Calculated properties

rhombohedral nickel(III) oxide (#148), gap: HSE06, wavelength: 589, thickness: 500 / r2SCAN+U with independent particles and HSE06's gap, where absorption reaches 1 per μm (remark: by direct transitions alone, 0.06 eV above the indirect gap) / photon energy at α = 1 × 10⁴ cm⁻¹ 1.88 eV
monoclinic SrMo5O8 (#14), (012) facet / r2SCAN meta-GGA (remark: may be polar) / E_surf 1.31 J/m^2
trigonal Tl2MgTe2 (#164) / r2SCAN+rVV10 / shear modulus of elasticity 15 GPa / elastic modulus 37 GPa
cubic Y3Ga3Cr2O12 (#230), temperature: 600 / r2SCAN+U / four-phonon contribution to the total scattering rate of heat-carrying phonons at 600 K (BTE, r2SCAN+U) 4.8 %
orthorhombic Cs2Co3CuAs4 (#21) / r2SCAN meta-GGA / bulk modulus K 39 GPa
rhombohedral Zr3TiO4S4 (#146) / r2SCAN meta-GGA / volume 15.0 Å³ per atom
orthorhombic PbHfS3 (#63) / r2SCAN+rVV10 / formation energy from the elements -1.35 eV atom⁻¹
rhombohedral MgMnGe2O6 (#146) / r2SCAN+U / volume 9.7 Å³ per atom
monoclinic Cs2Hg3SiTe6 (#15), temperature: 300 / Boltzmann equation in PET-MAD, on a structure that the potential relaxed and DFT didn't / mean frequency-normalised phonon linewidth at 300 K from MLIP-based Boltzmann transport 13.66 %
rhombohedral BaSr3Mn4O12 (#166) / derived from displacements and Berry phases for the dielectric response (r2SCAN+U) / mean wavenumber of the polar vibrational modes 130 cm^-1
tetragonal InGaTe2 (#140) / HSE06+D3 / volume 27.8 Å³ per atom
Cs2TlAs3P4 (Cc), (021) surface / r2SCAN+rVV10 (remark: perhaps lowered by a distortion) / E_surf 0.25 J/m^2